ZrO<sub>2</sub>:Ca (Pca2₁, 6.25% cation-site substitution, 3.12% of O sites vacant for charge balance), 0 GPa, Zr<sub>30</sub>Ca<sub>2</sub>O<sub>62</sub> quasirandom supercell, single configuration by DFT-HSE06 (remark: not checked against measurements; the polar phase is strongly distorted) => K<sub>VRH</sub> 202 GPa, Hill average of the shear modulus, μ<sub>H</sub> 88 GPa
tetragonal (P42/nmc) ZrO2 with Ga on 6.25% of the cation sites and compensating vacancies on 1.56% of the O sites, stress-free, one quasi-random Zr30Ga2O63 cell by r2SCAN+rVV10 => mass density ρ 6.044 g/cc, effective polar vibrational mode frequency 225 cm^-1
RuAl (ruthenium monoaluminide) in Pm-3m, migration of the boron interstitial, exposed to B<sub>2</sub>H<sub>6</sub> and H<sub>2</sub> at 1 bar each, extrapolated from infinite dilution, ignoring compound formation by PBEsol + harmonic transition-state theory on rescaled r2SCAN geometries and vibrations (remark: not checked against measurements) => log₁₀ of the permeability Φ (atoms m⁻¹ s⁻¹) at 100 °C -0.8
GaF3(01-12) at its fivefold site, reaction Ga(OCH3)2* + F* → Ga vacancy + GaF(OCH3)2(g) at a top Ga atom (originally bonded to 5 F), 2.01 nm² cell by rev-vdW-DF2//r2SCAN+rVV10 (remark: not checked against measurements; a state may be metastable) => desorption energy (E<sub>des</sub>) of the etch product 4.18 eV